{"compound": "Pb3Mg2S4Se", "space_group": "Imm2, orthorhombic", "system": "(001) biaxial strain, ε = +1%", "method": "rev-vdW-DF2", "CBM effective mass [m_e]": 0.26}
{"compound": "W2S3Te", "system": "two-dimensional (2D) nanosheet", "method": "DFT (PBE)", "CBM effective mass [m_e]": 0.45}
{"compound": "SnSi4C5", "space_group": "R3m, rhombohedral", "method": "GFN1-xTB (tight binding)", "CBM effective mass [m_e]": 0.47}
{"compound": "Na3AsSe4", "space_group": "I-43m", "method": "DFT (PBEsol)", "CBM effective mass [m_e]": 0.44}
{"compound": "Ca3P4", "space_group": "Fdd2, orthorhombic", "method": "DFT (PBEsol)", "remark": "doubtful", "CBM effective mass [m_e]": 0.41}
{"compound": "Mg3HgS3Se", "space_group": "P3m1, trigonal", "method": "WC", "CBM effective mass [m_e]": 0.17}
{"compound": "SrC2N2S2", "space_group": "C2/c, monoclinic", "method": "DFT (PBEsol)", "remark": "doubtful", "CBM effective mass [m_e]": 1.58}
{"compound": "HfSrO3", "space_group": "P63/mmc, hexagonal", "method": "DFT (PBEsol)", "CBM effective mass [m_e]": 0.57}
{"compound": "TaAlO4", "space_group": "I41md, tetragonal", "system": "(001) biaxial strain, ε = +1.5%", "method": "DFT (PBE)", "CBM effective mass [m_e]": 1.15}
{"compound": "SnGe3Se4", "space_group": "P-1, triclinic", "method": "rev-vdW-DF2", "CBM effective mass [m_e]": 0.22}
{"compound": "In2Sc2YN5", "space_group": "R-3m, rhombohedral", "method": "WC", "CBM effective mass [m_e]": 0.57}
{"compound": "cubic HfO2", "space_group": "Fm-3m, cubic", "method": "WC", "CBM effective mass [m_e]": 0.79}
{"compound": "Cd2Mg2SeTe3", "space_group": "Fmm2, orthorhombic", "method": "WC", "CBM effective mass [m_e]": 0.12}
{"compound": "Bi2Te2S", "system": "sheet, +1% biaxial strain in its plane", "method": "PBE+D4", "CBM effective mass [m_e]": 0.09}
{"compound": "AlGaIn2O6", "space_group": "Cm, monoclinic", "system": "(100) biaxial strain, ε = -1.2%", "method": "DFT (PBEsol)", "CBM effective mass [m_e]": 0.23}
{"compound": "InScYN3", "space_group": "P3m1, trigonal", "system": "shear strain of +2.4% between the [11-20] and [0001] directions", "method": "DFT (PBE)", "remark": "doubtful", "CBM effective mass [m_e]": 0.49}
{"compound": "hexagonal GaInO3", "system": "(11-20) biaxial strain, ε = -4.5%", "method": "GLLB-SC", "CBM effective mass [m_e]": 0.28}
{"compound": "KSbN2O8", "space_group": "R-3, rhombohedral", "method": "DFT (PBE)", "CBM effective mass [m_e]": 0.84}
{"compound": "RbAgAu6S4", "space_group": "Cm", "system": "+1% uniaxial strain along [010]", "method": "DFT (PBE)", "CBM effective mass [m_e]": 0.37}
{"compound": "WSnO5", "space_group": "Pm, monoclinic", "method": "DFT (PBEsol)", "remark": "doubtful", "CBM effective mass [m_e]": 0.47}
{"compound": "MoTiNa2O6", "space_group": "R3, rhombohedral", "system": "(0001) biaxial strain, ε = +1.5%", "method": "DFT (LDA)", "CBM effective mass [m_e]": 0.86}
{"compound": "AlGa5P4As2", "space_group": "P3m1, trigonal", "system": "+1.6% uniaxial deformation along [11-20]", "method": "DFT (PBE)", "remark": "doubtful", "CBM effective mass [m_e]": 0.24}
{"compound": "vacancy-ordered double perovskite Cs2TeCl6", "space_group": "Fm-3m, cubic", "system": "(001) biaxial strain, ε = +1%", "method": "DFT (LDA)", "CBM effective mass [m_e]": 0.64}
{"compound": "rutile TiO2", "space_group": "P42/mnm, tetragonal", "system": "shear strain of +3.6% between the [110] and [001] directions", "method": "WC", "remark": "doubtful", "CBM effective mass [m_e]": 0.83, "expt.": "unstrained TiO2 (anatase, I41/amd): electron mass = 1 m_e (smallest effective mass, slightly oxygen-deficient)"}